HSE06@PBE run on In2AlGaO6 (Cm) finished: calculated smallest direct gap = 3.020 eV
r2SCAN0 run on TiZrBa₂O₆ (Fm-3m, no. 225) finished: calculated smallest direct gap = 4.959 eV